Crystal  Case  Theory  Remark  Result
a-Al2O3 (7.2 OH/nm²)  reaction Si(nBu)(OH)3 → C4H11O3Si* + H* (by O-H scission; Si(nBu)(OH)3 = butyltrihydroxysilane), lateral cell area: 1.11 nm²  ωB97M-V//r²SCAN+rVV10  r2SCAN+rVV10 missed its lab check on barriers; crowded by its periodic images; one patch of a glass that a learned potential made; the slab has a lower form  barrier height measured from the adsorbed state 0.70 eV; TS energy relative to separated reactants -1.32 eV
α-cristobalite SiO2(101) with 4.9 single silanols per nm²  reaction O-SiMe3* + MoO2Cl2 → O-MoO2Cl* + SiMe3Cl (inhibitor's displacement; following O-H* + SiMe3(NMe2) → O-SiMe3* + HNMe2; the grafted Si is bonded to one O of the surface), 1.63 nm² cell  ωB97M-V//r²SCAN+rVV10  not checked against measurements  ΔE‡ (from the adsorbed state) 1.94 eV; transition state energy with respect to the isolated reactants 1.25 eV; E_a,rev (from adsorbed products) 1.66 eV; E_a,overall incl. desorption (largest energy increase from any state to a later one) 1.94 eV
clean silicon (001) surface with a 2×1 reconstruction  reaction SiH2Cl2(g) → SiHCl2* + H* (dissociative adsorption; SiHCl2 goes to the Sn atom and H to the Si atom) at the two atoms of one dimer (bare Si and bare Sn), 2.36 nm² slab cell  r²SCAN+rVV10  this method missed its lab check on barriers; the saddle covers only part of the step  ΔE‡ (from the adsorbed state) 0.27 eV; transition state energy with respect to the isolated reactants -0.27 eV
Si(100) (2×1) reconstructed surface with every dimer atom capped by one H  reaction SiCl4 → SiCl3* + Cl* (opening one of the surface's Si-Si bonds), lateral cell area: 1.18 nm²  HSE06-D3(BJ)//r²SCAN+rVV10  r2SCAN+rVV10 missed its lab check on barriers; other bonds change too  barrier height measured from the adsorbed state 2.07 eV; TS energy relative to separated reactants 1.62 eV
F-covered W(110) (3.5 F atoms per nm² on the terrace)  etch step *WF4 + *F → WF5(g) (the W is an adatom, and takes F from the terrace), lateral cell area of 1.13 nm²  r²SCAN+rVV10  not checked against measurements; the reference surface isn't in its lowest form; the surface rearranged as it relaxed  activation energy barrier 0.88 eV; reverse barrier from an intermediate 0.16 eV
Si0.5Ge0.5(100) (2×1) reconstruction with one Cl on each atom of the dimers  etch step (*Ge)(*GeCl)(*Si)SiCl + Cl(g) → (*Ge)(*Si)SiCl2 + *GeCl• (Cl• breaking the Si-Ge dimer bond, from the Si side), lateral cell area of 1.22 nm²  r²SCAN+rVV10  this method missed its lab check on barriers; no saddle was found; one random arrangement of the alloy; semilocal DFT tends to lower or remove radicals' barriers; the barrier from the intact adsorbed state is unknown  energy barrier from the start of the reaction path 0.00 eV
clean (0001) surface of ruthenium  etch step HF(g) → F (on 3 Ru) + H (on 3 Ru) (HF breaking its H-F bond), lateral cell area of 1.01 nm²  rev-vdW-DF2//r²SCAN+rVV10  not checked against measurements  barrier height measured from the adsorbed state 0.36 eV; TS energy relative to separated reactants 0.15 eV; activation energy of the reverse reaction 1.06 eV; overall activation energy, taken as the largest climb from any state to a later one 0.36 eV
clean Si(001)-(2×1) surface with Ge as the topmost atomic layer  reaction As (adatom) + Ge (top layer) → As (top layer) + Ge (adatom) (an adatom's exchange into the top layer), 2.36 nm² slab cell  r²SCAN+rVV10  not checked against measurements  barrier height 0.80 eV; activation energy of the reverse reaction 1.02 eV
adsorbate-free Mo(110)  reaction MoCl4* → MoCl3* + Cl* (further dissociation; following MoCl5 → MoCl4* + Cl*; the grafted Mo is bonded to four Mo of the surface), 1.12 nm² slab cell  RPBE//r²SCAN+rVV10  not checked against measurements  barrier height 0.22 eV
clean (100) surface of TiN  reaction Zr(NMe2)4 → C8H23N4Zr* + H* (by C-H scission, on the surface's metal atoms; Zr(NMe2)4 = tetrakis(dimethylamido)zirconium) at a full inhibitor layer of acetic acid (bound by AcOH → C2H3O2* + ½ H2; 5.6 per nm²), lateral cell area: 1.78 nm²  rev-vdW-DF2//r²SCAN+rVV10  not checked against measurements; from a constrained structure, not a true saddle; its electronic state is in doubt  barrier height measured from the adsorbed state 3.08 eV
a-Ta2O5 (4.7 OH/nm²)  reaction MoCl5 → MoCl4* + Cl* at a full inhibitor layer of aniline (bound by aniline + OH* → C6H6N* + H2O; 3.9 per nm²), lateral cell area: 1.27 nm²  r²SCAN+rVV10  not checked against measurements; from a constrained structure, not a true saddle; its electronic state is in doubt; one patch of a glass that a learned potential made; the adsorbed precursor is ionized, so this holds only at about one per cell; the constraint may raise the top; the slab has a lower form  barrier height measured from the adsorbed state 2.11 eV
otherwise clean Si(001)-2×1 in which one C atom sits in the nearest like top site that has no bond to the site  reaction H* + H* → H2(g) (recombinative desorption) at neighbouring atoms of two dimers in one row (Si-H and Si-H), 2.36 nm² slab cell  RPBE//r²SCAN+rVV10  r2SCAN+rVV10 missed its lab check on barriers; a bare dimer is flat rather than buckled in some state; a state with two lone dangling bonds may have a lower, spin-polarized form  barrier height 2.07 eV; E_a,rev (from adsorbed products) 0.19 eV